Calculated properties

* stannite Cu2ZnSiTe4 (space group I-42m): GGA-PBEsol volume per atom 26.0 Å3/atom
* ordered AlGaS0.5Te2.5 (space group Cm): SevenNet-l3i5 (machine-learned potential) volume per atom 31.4 Å3/atom
* TiNiPtCu (space group Pmmm), under 6 GPa: GGA-PBEsol volume per atom 12.6 Å3/atom
* CaY2Au2AgIn3 (space group Cm): r²SCAN volume per atom 23.1 Å3/atom